Simulation summary

F diffusion along the Σ11 (113)[1-10] symmetric tilt grain boundary in fcc Rh was studied in DFT-PBEsol (remark: the same calculation in r2SCAN missed its lab check), where its segregation energy from its most stable site in bulk Rh (negative if bound) equals -0.79 eV.